monolayer of SnS-type Si2STe whose upper sublayer holds Si and S and whose lower sublayer holds Si and Te, geometry optimization started from a polar phase / r2SCAN+rVV10 (remark: not checked against measurements; another form is lower than the polar one) / unit-cell length along the armchair direction 4.608 angstrom / a_zigzag 3.706 angstrom / separation of the two outermost atomic planes 2.58 angstrom / off-center displacement of the metal ions along the armchair axis 0.627 angstrom / electrostatic potential difference (top vacuum minus bottom vacuum) -0.219 V